Al (Fm-3m, cubic), I–vacancy complex, I in 12-fold Al coordination | r²SCAN | d_min(I-Al) 2.95 Å | I–vacancy distance (vacancy on the nearest ideal Al site) 0.00 Å